Calculated properties

amorphous In-Ga oxide (In:Ga = 1:1), Ga atom (bonded to 5 O; 3.52 Å from the defect) at an O vacancy holding one H (charge -1; as H on metal; the missing O was bonded to 2 In and 2 Ga; nearest metals Ga at 1.9 Å, In at 2.1 Å, In at 2.2 Å, Ga at 2.3 Å and Ga at 3.6 Å) | DFT (r2SCAN) (remark: not checked against measurements; a learned potential made the glass; metals trap two of the electrons, and in HSE06 such forms are almost never as stable as charge +1; without the cell's charged background, about 0.2 eV higher per unit of positive charge; with the core hole its sign may differ) | initial-state ΔBE(Ga 1s) vs. the Ga mean in the defect-free film: -0.47 eV | initial-state Ga 1s core-level binding energy shift relative to the same atom in the defect-free structure: -0.06 eV
amorphous oxide of Ga and Zn in the atomic ratio 1:1, Ga atom (bonded to 4 O; 3.85 Å from the defect) at an O vacancy holding two H (charge +2; as one H on metal and a hydroxyl; the missing O was bonded to 2 Ga and 1 Zn; nearest metals Ga at 1.7 Å, Ga at 1.9 Å, Zn at 2.3 Å, Zn at 2.7 Å and Ga at 3.4 Å) | DFT (r2SCAN) (remark: not checked against measurements; a learned potential made the glass; without the cell's charged background, about 0.2 eV higher per unit of positive charge; with the core hole its sign may differ) | initial-state ΔBE(Ga 1s) vs. the Ga mean in the defect-free film: -0.11 eV | initial-state Ga 1s core-level binding energy shift relative to the same atom in the defect-free structure: 0.15 eV
amorphous In-Ga-Zn oxide (In:Ga:Zn = 2:3:1), Ga atom (bonded to 6 O; 3.31 Å from the defect) at interstitial H (charge -1; as H on metal; nearest metals Ga at 1.5 Å, Ga at 2.4 Å, Ga at 2.8 Å, Ga at 3.1 Å and Ga at 3.3 Å) | DFT (r2SCAN) (remark: not checked against measurements; a learned potential made the glass; usually not the lowest form at this charge; includes a lasting rearrangement of the glass; without the cell's charged background, about 0.2 eV higher per unit of positive charge; with the core hole its sign may differ) | initial-state ΔBE(Ga 1s) vs. the Ga mean in the defect-free film: -0.33 eV | initial-state Ga 1s core-level binding energy shift relative to the same atom in the defect-free structure: 0.01 eV
amorphous Ga-Zn oxide (Ga:Zn = 2:1), Ga atom (bonded to 4 O; 4.00 Å from the defect) at interstitial H (charge +1; as a hydroxyl; nearest metals Ga at 2.3 Å, Zn at 2.5 Å, Zn at 2.5 Å, Ga at 2.9 Å and Ga at 3.1 Å) | DFT (r2SCAN) (remark: not checked against measurements; a learned potential made the glass; without the cell's charged background, about 0.2 eV higher per unit of positive charge; with the core hole its sign may differ) | initial-state ΔBE(Ga 1s) vs. the Ga mean in the defect-free film: 0.16 eV | initial-state Ga 1s core-level binding energy shift relative to the same atom in the defect-free structure: 0.08 eV
amorphous oxide of Ga and Zn in the atomic ratio 1:2, Ga atom (neighbours O at 1.85, 1.87 and 1.88 Å; H at 1.65 Å; nearest metal Zn at 2.97 Å; 1.65 Å from the defect) at an O vacancy holding two H (charge +2; as one H on metal and a hydroxyl; the missing O was bonded to 1 Ga and 3 Zn; nearest metals Ga at 1.7 Å, Zn at 2.1 Å, Zn at 2.3 Å, Zn at 2.9 Å and Ga at 3.4 Å) | DFT (r2SCAN) (remark: not checked against measurements; a learned potential made the glass; without the cell's charged background, about 0.2 eV higher per unit of positive charge; with the core hole its sign may differ) | initial-state ΔBE(Ga 1s) vs. the Ga mean in the defect-free film: 0.87 eV | initial-state Ga 1s core-level binding energy shift relative to the same atom in the defect-free structure: 0.53 eV
In-Ga-Zn oxide (amorphous, 2:1:3 metal atomic ratio), Ga atom (neighbours O at 1.82, 1.83, 1.84 and 1.87 Å; nearest metal Zn at 2.96 Å), quenched sample no. 5, free of defects | DFT (r2SCAN) (remark: not checked against measurements; a learned potential made the glass) | initial-state ΔBE(Ga 1s) vs. the Ga mean in the defect-free film: -0.03 eV
amorphous oxide of In and Ga in the atomic ratio 1:2, Ga atom (bonded to 4 O; 2.85 Å from the defect) at an O vacancy holding two H (charge +2; as one H on metal and a hydroxyl; the missing O was bonded to 2 Ga; nearest metals Ga at 1.8 Å, Ga at 2.0 Å, Ga at 2.7 Å, In at 3.3 Å and In at 3.5 Å) | DFT (r2SCAN) (remark: not checked against measurements; a learned potential made the glass; without the cell's charged background, about 0.2 eV higher per unit of positive charge; with the core hole its sign may differ) | initial-state ΔBE(Ga 1s) vs. the Ga mean in the defect-free film: 0.63 eV | initial-state Ga 1s core-level binding energy shift relative to the same atom in the defect-free structure: 0.49 eV
In-Ga-Zn oxide (amorphous, 1:3:6 metal atomic ratio), Ga atom (neighbours O at 1.85, 1.89, 1.89 and 1.91 Å; nearest metal Ga at 2.95 Å), quenched sample no. 6, free of defects | DFT (r2SCAN) (remark: not checked against measurements; a learned potential made the glass) | initial-state ΔBE(Ga 1s) vs. the Ga mean in the defect-free film: 0.40 eV
In-Ga-Zn oxide (amorphous, 4:1:1 metal atomic ratio), Ga atom (bonded to 4 O; 3.77 Å from the defect) at interstitial H (charge -1; as H on metal; nearest metals In at 1.8 Å, In at 2.1 Å, Zn at 3.0 Å, In at 3.1 Å and In at 3.4 Å) | DFT (r2SCAN) (remark: not checked against measurements; a learned potential made the glass; usually not the lowest form at this charge; without the cell's charged background, about 0.2 eV higher per unit of positive charge; with the core hole its sign may differ) | initial-state ΔBE(Ga 1s) vs. the Ga mean in the defect-free film: 0.20 eV | initial-state Ga 1s core-level binding energy shift relative to the same atom in the defect-free structure: -0.01 eV
In-Ga-Zn oxide (amorphous, 2:1:1 metal atomic ratio), Ga atom (bonded to 4 O; 3.62 Å from the defect) at an O vacancy holding one H (charge -1; as H on metal; the missing O was bonded to 1 In, 1 Ga and 1 Zn; nearest metals Zn at 1.5 Å, Ga at 1.8 Å, In at 2.0 Å, Ga at 2.7 Å and Zn at 3.5 Å) | DFT (r2SCAN) (remark: not checked against measurements; a learned potential made the glass; the structure isn't a minimum in HSE06; it may ionize in a larger cell; metals trap two of the electrons, and in HSE06 such forms are almost never as stable as charge +1; without the cell's charged background, about 0.2 eV higher per unit of positive charge; with the core hole its sign may differ) | initial-state ΔBE(Ga 1s) vs. the Ga mean in the defect-free film: 0.15 eV | initial-state Ga 1s core-level binding energy shift relative to the same atom in the defect-free structure: -0.07 eV
non-crystalline Ga$_{2}$O$_{3}$, Ga atom (bonded to 4 O; 3.24 Å from the defect) at an O vacancy holding one H (charge -1; as H on metal; the missing O was bonded to 3 Ga; nearest metals Ga at 1.6 Å, Ga at 1.9 Å, Ga at 2.1 Å, Ga at 3.2 Å and Ga at 3.4 Å) | DFT (r2SCAN) (remark: not checked against measurements; a learned potential made the glass; metals trap two of the electrons; without the cell's charged background, about 0.2 eV higher per unit of positive charge; with the core hole its sign may differ) | initial-state ΔBE(Ga 1s) vs. the Ga mean in the defect-free film: 0.11 eV | initial-state Ga 1s core-level binding energy shift relative to the same atom in the defect-free structure: 0.07 eV
amorphous Ga-Zn oxide (Ga:Zn = 5:1), Ga atom (bonded to 4 O; to 5 O without the defect; 3.33 Å from the defect) at interstitial H (charge +1; as a hydroxyl; nearest metals Ga at 2.4 Å, Ga at 2.5 Å, Ga at 2.5 Å, Zn at 3.0 Å and Ga at 3.1 Å) | DFT (r2SCAN) (remark: not checked against measurements; a learned potential made the glass; without the cell's charged background, about 0.2 eV higher per unit of positive charge; with the core hole its sign may differ) | initial-state ΔBE(Ga 1s) vs. the Ga mean in the defect-free film: 0.23 eV | initial-state Ga 1s core-level binding energy shift relative to the same atom in the defect-free structure: 0.21 eV
amorphous oxide of In and Ga in the atomic ratio 1:5, Ga atom (bonded to 4 O; 2.33 Å from the defect) at interstitial H (charge +1; as a hydroxyl; nearest metals Ga at 2.3 Å, Ga at 2.5 Å, Ga at 2.6 Å, Ga at 2.7 Å and Ga at 2.9 Å) | DFT (r2SCAN) (remark: not checked against measurements; a learned potential made the glass; without the cell's charged background, about 0.2 eV higher per unit of positive charge; with the core hole its sign may differ) | initial-state ΔBE(Ga 1s) vs. the Ga mean in the defect-free film: 0.30 eV | initial-state Ga 1s core-level binding energy shift relative to the same atom in the defect-free structure: 0.28 eV
amorphous In-Ga-Zn oxide (In:Ga:Zn = 1:4:1), Ga atom (bonded to 5 O; 2.80 Å from the defect) at an O vacancy holding two H (charge +2; as one H on metal and a hydroxyl; the missing O was bonded to 1 In, 1 Ga and 1 Zn; nearest metals Ga at 2.0 Å, In at 2.2 Å, Zn at 2.2 Å, Ga at 3.2 Å and Ga at 3.8 Å) | DFT (r2SCAN) (remark: not checked against measurements; a learned potential made the glass; without the cell's charged background, about 0.2 eV higher per unit of positive charge; with the core hole its sign may differ) | initial-state ΔBE(Ga 1s) vs. the Ga mean in the defect-free film: 0.13 eV | initial-state Ga 1s core-level binding energy shift relative to the same atom in the defect-free structure: 0.30 eV
In-Ga-Zn oxide (amorphous, 1:1:2 metal atomic ratio), Ga atom (bonded to 4 O; 2.37 Å from the defect) at interstitial H (charge -1; as a hydroxyl; nearest metals Ga at 2.3 Å, Ga at 2.4 Å, In at 2.8 Å, In at 2.8 Å and Zn at 2.9 Å) | DFT (r2SCAN) (remark: not checked against measurements; a learned potential made the glass; it may ionize in a larger cell; metals trap two of the electrons, and in HSE06 such forms are almost never as stable as charge +1; includes a lasting rearrangement of the glass; without the cell's charged background, about 0.2 eV higher per unit of positive charge; with the core hole its sign may differ) | initial-state ΔBE(Ga 1s) vs. the Ga mean in the defect-free film: -0.17 eV | initial-state Ga 1s core-level binding energy shift relative to the same atom in the defect-free structure: -0.06 eV
amorphous In-Ga-Zn oxide (In:Ga:Zn = 3:2:1), Ga atom (bonded to 5 O; 3.58 Å from the defect) at interstitial H (charge -1; as H on metal; nearest metals In at 1.8 Å, Ga at 2.0 Å, Zn at 2.0 Å, Ga at 2.8 Å and Ga at 3.1 Å) | DFT (r2SCAN) (remark: not checked against measurements; a learned potential made the glass; usually not the lowest form at this charge; without the cell's charged background, about 0.2 eV higher per unit of positive charge; with the core hole its sign may differ) | initial-state ΔBE(Ga 1s) vs. the Ga mean in the defect-free film: 0.20 eV | initial-state Ga 1s core-level binding energy shift relative to the same atom in the defect-free structure: 0.09 eV
In-Ga-Zn oxide (amorphous, 1:2:1 metal atomic ratio), Ga atom (bonded to 4 O; 3.09 Å from the defect) at interstitial H (charge -1; as a hydroxyl; nearest metals Ga at 2.4 Å, Zn at 2.6 Å, In at 3.0 Å, Ga at 3.1 Å and Ga at 3.5 Å) | DFT (r2SCAN) (remark: not checked against measurements; a learned potential made the glass; it may ionize in a larger cell; metals trap two of the electrons, and in HSE06 such forms are almost never as stable as charge +1; without the cell's charged background, about 0.2 eV higher per unit of positive charge; with the core hole its sign may differ) | initial-state ΔBE(Ga 1s) vs. the Ga mean in the defect-free film: -0.53 eV | initial-state Ga 1s core-level binding energy shift relative to the same atom in the defect-free structure: -0.40 eV